Within Stillinger-Weber (force field), Cd6S5Te (R3) (+1% uniaxial strain along [1-100]) is found to have an energy difference ΔE with respect to the unstrained lattice of 0.751 meV/atom and a uniaxial normal stress (compression negative) of 0.917 GPa. Within r2SCAN+D3(BJ), Sb4Se3 (R-3m) (ε_biax = +1.5% in the (0001) plane) is found to have an energy difference ΔE with respect to the unstrained lattice of 3.081 meV/atom and a ⟨σ_∥⟩ (tension positive) of 1.155 GPa. B7N3P3As (Imm2) (+0.8% strain applied along the [001] axis) was studied in r2SCAN, where its energy difference ΔE with respect to the unstrained lattice equals 0.720 meV/atom and its uniaxial normal stress (compression negative) equals 3.326 GPa. SnTe2 (tin ditelluride) (Pa-3) (ε_biax = +3% in the (111) plane) was studied in HSE06, where its energy difference ΔE with respect to the unstrained lattice equals 4.032 meV/atom and its ⟨σ_∥⟩ (tension positive) equals 0.646 GPa. Within PBEsol, y-yttrium pyrosilicate (ε_biax = -2% in the (001) plane) is found to have an energy difference ΔE with respect to the unstrained lattice of 7.967 meV/atom and a ⟨σ_∥⟩ (tension positive) of -4.855 GPa. Within PET-OMAD-S (machine-learned potential), B2 GaRu (ε_biax = +0.75% in the (001) plane) is found to have an energy difference ΔE with respect to the unstrained lattice of 1.331 meV/atom and a ⟨σ_∥⟩ (tension positive) of 2.093 GPa. Within PBEsol, SnPb5Se6 (P-3m1) (+3% strain applied along the [0001] axis) is found to have an energy difference ΔE with respect to the unstrained lattice of 3.818 meV/atom and a uniaxial normal stress (compression negative) of 1.509 GPa. Co4Cu5Ni (P2/m) (+1.6% uniaxial strain along [100]) was studied in PET-OMat-S (machine-learned potential), where its energy difference ΔE with respect to the unstrained lattice equals 1.546 meV/atom and its uniaxial normal stress (compression negative) equals 2.771 GPa. SnAgFrCl2F4 (C2) (under biaxial strain of +1.6% in the (001) plane, other dimensions fixed) was studied in PET-MAD-S 1.6 (machine-learned potential), where its energy difference ΔE with respect to the unstrained lattice equals 2.176 meV/atom and its ⟨σ_∥⟩ (tension positive) equals 0.827 GPa. Be5Hg3S7Se (P3m1) (ε_biax = +1.6% in the (10-10) plane) was studied in PET-MAD-S 1.6+D3(BJ) (machine-learned potential), where its energy difference ΔE with respect to the unstrained lattice equals 4.422 meV/atom and its ⟨σ_∥⟩ (tension positive) equals 2.421 GPa. Mg4SiGeO8 (F-43m) (+1.5% biaxial strain in the (001) plane, other dimensions held) was studied in HSE06 (remark: doubtful: two programs disagree under PBEsol), where its energy difference ΔE with respect to the unstrained lattice equals 5.412 meV/atom. Within PET-OMat-S (machine-learned potential), elpasolite YNaCs2Br6 (Fm-3m) (ε_biax = +1.6% in the (001) plane) is found to have an energy difference ΔE with respect to the unstrained lattice of 1.759 meV/atom and a ⟨σ_∥⟩ (tension positive) of 0.440 GPa.